product complex of the vapor-phase ligand redistribution PtF6 + In(CH3)3 → Pt(CH3)F5 + In(CH3)2F, 2S+1 = 3; PW6B95-D3(BJ)//ωB97X-D3(BJ) (remark: not checked against measurements; strong spin-orbit coupling is left out); enthalpy relative to the separated reactants at 298 K -547.3 kJ/mol
diffusion of the interstitial O along the Σ5 (310)[001] symmetric tilt grain boundary in θ-CuAl2; PBEsol (remark: not checked against measurements); segregation energy relative to the same defect in bulk CuAl2 (negative = favourable) -0.17 eV
fluorinated bixbyite Y2O3(111) with 3.1 F/nm², ligand transfer F* + SiHCl(CH3)2 → Cl* + SiHF(CH3)2, which hands Cl to a top Y atom (originally bonded to 3 O and 3 F), 1.94 nm² surface cell; ωB97M-V//r2SCAN+rVV10 (remark: r2SCAN+rVV10 missed its lab check on barriers); ETS − E_separated reactants 0.37 eV; barrier for the reverse step, starting from the adsorbed products 1.61 eV
a single Pd adatom on Mo(211); transition-state theory on r2SCAN+rVV10 (remark: this method missed its lab check on barriers; the slab's magnetism may be an artefact); surface-diffusion hop rate per path, second-lowest-barrier direction, 25 °C 3.5e-10 s⁻¹; surface-diffusion hop rate per path, second-lowest-barrier direction, 100 °C 7.9e-06 s⁻¹; surface-diffusion hop rate per path, second-lowest-barrier direction, 250 °C 0.71 s⁻¹; surface-diffusion hop rate per path, second-lowest-barrier direction, 400 °C 400 s⁻¹
amorphous 3:2:1 indium-gallium-zinc oxide, O atom (bonded to 2 In, 1 Ga and 1 Zn; 3.36 Å from the defect) at an O vacancy (charge 0; the missing O was bonded to 2 In and 1 Ga; nearest metals In at 1.5 Å, In at 1.8 Å, Ga at 2.2 Å, In at 3.6 Å and Ga at 3.7 Å); r2SCAN (remark: such values missed their lab check; a learned potential made the glass; the structure isn't a minimum in HSE06); ¹⁷O quadrupole coupling constant (C_Q) 3.17 MHz; electric-field-gradient (EFG) asymmetry η 0.66
OH-terminated amorphous SiO2 (4.1 OH nm⁻²), band of the Si-O stretch of O bonded to Hf and Si (mixed with the Si-O stretch of OH bonded to Si; the higher in wavenumber of 2 such; one mode per cell) at the reacting site after the step O-H* + O-Hf(C5H5)(NMe2)2* → (O)2Hf(C5H5)(NMe2)* + HNMe2 (earlier: HfCp(NMe2)3 binds at O-H and loses NMe2 as HNMe2), cell area 1.5 nm²; r2SCAN+rVV10 (remark: not checked against measurements; one small patch, and a learned potential made the glass; the product may have lower forms); IR intensity per cell with the field normal to the surface 440 km/mol
bare m-ZrO2(-111) surface, surface O atom (bonded to 2 Zr, and to Si of the adsorbate; 0.1 Å above the adsorbate-free surface's top heavy atom) beside intact adsorbed SiF4, at a coverage of 0.75/nm²; PBEsol ΔSCF on r2SCAN+rVV10 geometries (remark: its lab check passed, but had no case like this; at best metastable, as a reacted form is lower); EB(O 1s) (adsorbate-free surface E_vac = 0, calibrated to one experimental line) 536.11 eV; O 1s chemical shift referenced to the substrate's own O 1s line 0.77 eV
an O vacancy with added 2 H near the interface of SiO2 on 4H-SiC(11-20), 0.6 Å into the amorphous SiO2 from interface 1; HISS (remark: one site in one model; a nearby site is lower; a lower state of another sort isn't counted; not checked against measurements); −ΔE for the capture of 2 free H atoms, with q = +2 before and after capture 6.43 eV
free-standing (101) slab of tetragonal (P42/nmc) Hf0.5Zr0.5O2 with 3 cation layers, alternating Hf/Zr planes, 2 F substituting for each of 4 O per 45 Å² per side, indexed to a 3.6 × 3.6 × 5.2 Å cell; r2SCAN+rVV10 (remark: not checked against measurements; it may have no barrier to the lower form; only metastable); tensile (+) or compressive (−) surface stress along the cell's 7.16 Å axis -3.25 N/m; transverse surface stress (90° to the 7.16 Å cell axis, tensile > 0) -3.43 N/m; absolute off-diagonal component of the surface stress tensor, with one axis along the 7.16 Å cell edge 0.02 N/m
bixbyite In2O3 (Ia-3), N on O's site next to N on O's site, charge +2, spin 1, about C2 symmetry, nucleus: O with 4 In at 2.10 to 2.28 Å, 3.25 Å from the atom with the most spin, mean of 2 alike; HSE06; site-projected net spin of p character (PAW sphere) 0.011 electrons
monoclinic HfO2 (P21/c, monoclinic), nearest-neighbor C_O–Sn_Hf pair, O site with 3 Hf ligands, mean bond length 2.08 Å, net spin moment 2 μB when the charge is 0 and 1 μB when it is -1, metastable geometry at charge -1; DD-r2SCAN (remark: one charge is never the lowest (negative U); the spin is unsure; the host also self-traps holes; such barriers missed their lab check, and real ones can be far lower); classical hole capture barrier at charge -1 from the configuration coordinate diagram 1.93 eV; Marcus barrier for hole capture in charge state -1 1.53 eV
near-interface O vacancy in the La-doped HfO2/SiO2/Si(001) gate stack, 1.0 Å into the amorphous HfO2 from interface 2, the first interface of SiO2 with HfO2, total charge 0, reaction: the O vacancy + H2 → 2 H on its cations; r2SCAN+rVV10 + transition-state theory with a kT/h prefactor (remark: one path at one site in one model; not checked against measurements); log10(kf/s⁻¹) with zero-point energy correction at 125 °C 8.6; log10(kf/s⁻¹) with zero-point energy correction at 400 °C 10.6; log10(k_rev/s⁻¹) with zero-point energy correction at 125 °C 0.6; log10(k_rev/s⁻¹) with zero-point energy correction at 400 °C 5.8
PH3 on the bare niobium (110) surface, non-dissociative adsorption, θ = 0.81 nm⁻²; r2SCAN+rVV10 (remark: partly dissociated, with a bond stretched by over 18%; at best metastable, as a reacted form is lower in r2SCAN+rVV10); energy cost of deforming the surface to its adsorbed geometry 0.20 eV; adsorbate deformation energy 0.90 eV; adsorbate-surface interaction energy relative to the deformed fragments -3.19 eV; ΔEc,nl on adsorption (nonlocal dispersion term) -0.24 eV; ΔE_ZPE on adsorption -0.06 eV; maximum harmonic frequency of the adsorbate 2371 1/cm
GaP, phosphorus-vacancy-assisted migration of phosphorus-site sulfur, path: the lowest for long-range travel, charge -2; PBEsol (remark: a rival form or path lies close; not checked against measurements); activation volume for migration (positive when the barrier increases with pressure) -1.1 Å^3; strain derivative of the migration barrier for biaxial strain in the (001) plane (tensile positive), minimum over orientations -8 meV/%; biaxial strain sensitivity of the activation energy for migration, (001) plane, tension positive, signed maximum over orientations 28 meV/%; minimum strain derivative of the migration barrier over orientations, uniaxial stress along [110] (tensile strain positive) -97 meV/%; (∂Em/∂ε)_max over orientations, uniaxial stress along [110], tension positive 116 meV/%
splitting of surface-bound CH3CH2OH into surface-bound CH2CH2OH and H on the ruthenium (0001) surface already carrying 1.9 cyclopentadienyl ligands per square nanometer, surface cell area 1.59 nm²; harmonic transition-state theory on optB88-vdW//rev-vdW-DF2 (remark: the same calculation in rev-vdW-DF2 missed its lab check on clean surfaces' barriers; any barrier to entering the layer is left out); log10 of the reactive sticking coefficient at 300 °C, neglecting site blocking by the layer -4.6
O vacancy with added 2 F near the interface of SiO2 on Si(001) (model 2), a-SiO2 side of interface 1, d = 1.4 Å; r2SCAN (remark: one site in one model; not checked against measurements); passivation reaction energy referenced to molecular F2 (EF at Si mid-gap, negative = exothermic) -8.78 eV; passivation reaction energy (negative if exothermic) from 2 HF, releasing H2 (Fermi level at mid-gap of Si) -3.14 eV
OH-terminated 4H-SiC(0001) (one OH per surface Si atom), band of the Si-O stretch of OH bonded to Si (the lower in wavenumber of 2 such; 6 modes per cell) at the reacting site before the step O-H* + Hf(NMe2)4 → O-Hf(NMe2)3* + HNMe2, cell area 1.0 nm²; PBEsol (remark: not checked against measurements; an idealized termination); IR intensity per cell with the field normal to the surface 2.3 km/mol
the reaction SiH3Cl* → SiH2Cl* + H* on Ni-terminated δ-Ni2Si(100) (axes b < a < c) precovered with 2.9 PF3 per nm², 1.05 nm² cell; rev-vdW-DF2; length of the breaking Si-H bond in the transition state 1.98 Å; transition-state imaginary-mode wavenumber with immobile slab atoms, sign dropped 216 1/cm; q_Bader(ads) at the TS 0.02 e; E_ZPE(TS) − E_ZPE(IS) -0.03 eV
gas-phase insertion Pt(CH3)3Cp + SiHCl → Pt(SiHClCH3)(CH3)2Cp; ωB97X-D3(BJ); activation entropy at 298 K and 1 bar relative to the separated reactants on the singlet surface -202.1 J/(mol K); ΔZPVE from the separated reactants to the singlet TS 9.6 kJ/mol
a-InGaZnO4 (low density, 5.53 g/cc), O atom (neighbours Ga at 1.86 Å (which has 4 O), Zn at 1.91 Å (4 O), In at 2.10 Å (5 O)), quenched structure 8, no defects, broadening of 1 eV, energy axis shifted so the ZnO peak matches experiment; r2SCAN with half a core hole (remark: such values missed their lab check; a learned potential made the glass); O K-edge onset energy (σ = 0.25 Mb) 532.11 eV; O K-edge XAS intensity-weighted average energy (IWAE, 528–548 eV) 538.83 eV; energy of the 1st of 2 peaks in the oxygen K-edge X-ray absorption spectrum 534.3 eV; absorption peak position E_peak at the O K edge (peak 2 of 2) 537.1 eV
a-Ga-Zn-O (cation ratio Ga:Zn = 1:1), O atom (bonded to 2 Ga and 2 Zn; 2.43 Å from the defect) at an O vacancy (charge +2; the missing O was bonded to 4 Zn; nearest metals Zn at 2.3 Å, Zn at 2.5 Å, Zn at 2.7 Å, Zn at 2.7 Å and Ga at 3.3 Å); HSE06 on r2SCAN geometries (remark: such values missed their lab check; a learned potential made the glass); ¹⁷O quadrupole coupling constant (C_Q) 3.03 MHz
tantalum-doped β-Ga2O3 (C2/m) at a doping level of 9.5×10²⁰ cm⁻³ (2.5% of the gallium sites), neutral dopants periodically arranged on Cs sites with 6-fold oxygen coordination, undoped lattice constants from r2SCAN, SOC omitted; TASK on r2SCAN geometries (remark: the same calculation in HSE06 missed its lab check); computed dopant-induced band-gap change ΔEg between host-derived band edges 0.054 eV
rock salt-type AlN:Li,V (8.33% Li, 8.33% V, relative to all cations), stress-free, Al40Li4V4N48 SQS supercell, one configuration; r2SCAN+rVV10 (remark: not checked against measurements); lattice parameter a 4.051 Å
amorphous In-Ga oxide (In:Ga = 1:5), O atom (neighbours Ga at 1.86 Å (which has 4 O), Ga at 1.92 Å (5 O), In at 2.05 Å (5 O)), defect-free, quenched sample 1, 1 eV broadening, energy scale calibrated to ZnO's measured peak; r2SCAN with a full core hole (remark: such values missed their lab check; a learned potential made the glass); O K-edge onset energy (σ = 0.25 Mb) 532.03 eV; O K-edge XAS intensity-weighted average energy (IWAE, 528–548 eV) 538.95 eV; energy of the 1st of 5 peaks in the oxygen K-edge X-ray absorption spectrum 533.6 eV; absorption peak position E_peak at the O K edge (peak 2 of 5) 536.1 eV; E_peak (O K-edge absorption, peak 3 of 5) 537.6 eV; photon energy of the 4th of 5 absorption maxima at the oxygen K edge 540.1 eV